Calculations on an ultrathin sheet of SbOBr with rSCAN yield an EA of 5.07 eV.
Calculations on the (11-20) surface of BeZn2S3 (space group P3m1) (5.5 Å film) with LAK yield an EA of 3.39 eV.
Calculations on the (0001) surface plane of β-Si3N4 (5.9 Å film) with LDA yield an EA of 4.07 eV. When Si3N4 (amorphous) is measured, the electron affinity is 2.1 eV.
Calculations on an ultrathin sheet of PtSnS2Se2 (space group Pm, #6) (3 layers) with r²SCAN (remark: doubtful) yield an EA of 5.48 eV.